(20-21)-oriented AlTi3C2 MAX phase surface by r2SCAN -> surface formation energy 2.25 J m-2
Mo7SiS16 in Cm by r2SCAN+D4 -> shear modulus 35 GPa, E 87 GPa
In2Eu2Ca2N in I41/amd, neutral nitrogen vacancy defect by r2SCAN -> net moment change per monovacancy (ΔM_vac) 1.92 μ_B
MgBi2O5 in Pbca by r2SCAN -> E_form -1.54 eV atom⁻¹